DFT results

compound  space group  case  theory  strain normal to the (0001) plane [%]
AlGa2BSb4  P3m1  (0001) in-plane biaxial strain of +1%  r2SCAN meta-GGA  -0.326
TaWMo2S8  P3m1  +1.5% biaxial strain in the (0001) plane  r²SCAN+D3(BJ)  -0.477
LaYO3  P3m1  -2.25% biaxial strain in the (0001) plane  r2SCAN meta-GGA  2.595
ordered In0.4Al0.6As0.4Sb0.6  R3m  (0001) in-plane biaxial strain of -4.5%  HSE06 hybrid DFT  2.583
hexagonal lithium iodate  -  (0001) in-plane biaxial strain of +0.8%  r2SCAN meta-GGA  -0.238
ordered Cd0.4Hg0.4Zn0.2S  R3m  (0001) in-plane biaxial strain of -0.75%  HSE06 hybrid DFT  0.598
Cd3Mg3Se2Te4  P3m1  (0001) in-plane biaxial strain of -1%  r2SCAN meta-GGA  0.826
hexagonal diamond Si  P63/mmc  +0.75% biaxial strain in the (0001) plane  r2SCAN meta-GGA  -0.225
In3Al2P2As3  R3m  +0.5% biaxial strain in the (0001) plane  HSE06 hybrid DFT  -0.268
Al2B3N5  R3m  (0001) in-plane biaxial strain of -1.5%  r2SCAN meta-GGA  0.353
GaB2P3  P3m1  +1.6% biaxial strain in the (0001) plane  r2SCAN meta-GGA  -0.436
Zn4Hg2S5Se  R3m  (0001) in-plane biaxial strain of +2%  HSE06 hybrid DFT  -1.367
In2Ca2S5  P-3m1  (0001) in-plane biaxial strain of +1.6%  HSE06+D3  -1.291
Ga2InN3  P3m1  (0001) in-plane biaxial strain of -1.2%  r2SCAN meta-GGA  0.590
SnHf2S2Se4  P3m1  (0001) in-plane biaxial strain of -3%  r²SCAN+D3(BJ)  1.508
ordered In0.5Al2.5N2As  R3  (0001) in-plane biaxial strain of +1.6%  r2SCAN meta-GGA  -0.880
Mg2SeTe  R-3m  -0.8% biaxial strain in the (0001) plane  r2SCAN meta-GGA  0.439
B3P2Sb  P3m1  (0001) in-plane biaxial strain of +0.5%  r2SCAN meta-GGA  -0.111
La4Ba2SO7  R3m  (0001) in-plane biaxial strain of +1.5%  HSE06 hybrid DFT  -1.079
ordered In0.4Ga0.6P0.8Sb0.2  R3m  (0001) in-plane biaxial strain of +1.6%  r2SCAN meta-GGA  -0.763
RuNaF6  R-3  (0001) in-plane biaxial strain of -0.5%  r2SCAN meta-GGA  0.382
Cd4Hg2STe5  P3m1  -2% biaxial strain in the (0001) plane  r2SCAN meta-GGA  1.670
AlIn2P3  P-3m1  (0001) in-plane biaxial strain of -2%  r2SCAN meta-GGA  1.756
ScIn3GaN5  R3m  -1.5% biaxial strain in the (0001) plane  HSE06 hybrid DFT  0.939